{"compound": "m-hafnium dioxide", "system": "N interstitial, net magnetization 1 μB (q = -2), 0 μB (q = -3)", "method": "r2SCAN", "remark": "one charge is never the lowest (negative U); the same atoms are lower as another defect; the carrier changes its orbital on the way; such barriers missed their lab check, and real ones can be far lower", "classical activation energy for electron capture at charge -2, from the CC diagram [eV]": 0.08, "non-radiative electron-capture barrier by Marcus theory, starting from charge state -2 [eV]": 0.05}